Simulation summary

BN (P63/mmc, no. 194), layered hexagonal phase, uniaxial tensile stress along [2-1-10], transverse stresses relaxed; r2SCAN+rVV10 (remark: past the first instability in r2SCAN+rVV10); separation of the boron–nitrogen neighbours most extended by the load at 25% applied tensile strain 1.704 angstrom; separation of the boron–nitrogen neighbours most extended by the load at 27.5% applied tensile strain 1.733 angstrom; separation of the boron–nitrogen neighbours most extended by the load at 30% applied tensile strain 1.763 angstrom; separation of the boron–nitrogen neighbours most extended by the load at 32.5% applied tensile strain 1.793 angstrom; separation of the boron–nitrogen neighbours most extended by the load at 35% applied tensile strain 1.822 angstrom; separation of the boron–nitrogen neighbours most extended by the load at 37.5% applied tensile strain 1.851 angstrom